{"formula": "initially bare GaN(10-10), after replacing 2 N by 3 O at 1.0 places per nm²", "case": "surface unit cell of 0.99 nm²", "xc": "r²SCAN+rVV10", "valence-band maximum (VBM) of the upper half-slab on the absolute vacuum scale [eV]": -6.22, "LUMO energy of the top half of the slab with respect to the vacuum level [eV]": -4.40}
{"formula": "diamond(111), with one H on each top C atom, after adsorbing 13.7 H per nm²", "case": "surface unit cell of 0.88 nm²", "xc": "r²SCAN+rVV10", "remark": "a rebuilt layer, which a real surface needn't reach; this method missed its lab check on level shifts", "valence-band maximum (VBM) of the upper half-slab on the absolute vacuum scale [eV]": -4.04, "LUMO energy of the top half of the slab with respect to the vacuum level [eV]": -2.48}
{"formula": "Cl-capped Ge(100)-(2×1) dimer surface, one Cl per dimer atom, after F substitution of 3.1 Cl per square nanometre", "case": "surface unit cell of 1.28 nm²", "xc": "HSE06//r²SCAN+rVV10", "remark": "r2SCAN+rVV10 missed its lab check on level shifts", "valence-band maximum (VBM) of the upper half-slab on the absolute vacuum scale [eV]": -7.00, "LUMO energy of the top half of the slab with respect to the vacuum level [eV]": -5.30}
{"formula": "pristine m-WO3(001) after substitution of S for 5.5 O/nm²", "case": "surface unit cell of 1.08 nm²", "xc": "HSE06//r²SCAN+rVV10", "valence-band maximum (VBM) of the upper half-slab on the absolute vacuum scale [eV]": -6.43, "LUMO energy of the top half of the slab with respect to the vacuum level [eV]": -5.60}
{"formula": "F-terminated Si(111) with one F per top-layer Si atom", "case": "surface unit cell of 1.15 nm²", "xc": "r²SCAN+rVV10", "valence-band maximum (VBM) of the upper half-slab on the absolute vacuum scale [eV]": -6.68, "LUMO energy of the top half of the slab with respect to the vacuum level [eV]": -5.53}
{"formula": "initially clean amorphous Al2O3 with 0.9 O atoms per nm² replaced by S", "case": "surface unit cell of 1.11 nm²", "xc": "r²SCAN+rVV10", "remark": "one patch of a glass that a learned potential made", "valence-band maximum (VBM) of the upper half-slab on the absolute vacuum scale [eV]": -6.43, "LUMO energy of the top half of the slab with respect to the vacuum level [eV]": -3.10}
{"formula": "tetragonal SrTiO3(001) (TiO2 termination), clean at the outset, carrying 0.8 adsorbed HCl per nm²", "case": "surface unit cell of 1.21 nm²", "xc": "r²SCAN+rVV10", "valence-band maximum (VBM) of the upper half-slab on the absolute vacuum scale [eV]": -6.37, "LUMO energy of the top half of the slab with respect to the vacuum level [eV]": -4.39}
{"formula": "4H-SiC(000-1) slab whose top C atoms each carry one H, after adsorbing 3.1 HF per nm²", "case": "surface unit cell of 0.98 nm²", "xc": "r²SCAN+rVV10", "remark": "a rebuilt layer, which a real surface needn't reach; on the hexagonally stacked one of this polytype's two terraces; this method missed its lab check on level shifts", "valence-band maximum (VBM) of the upper half-slab on the absolute vacuum scale [eV]": -4.95, "LUMO energy of the top half of the slab with respect to the vacuum level [eV]": -2.02}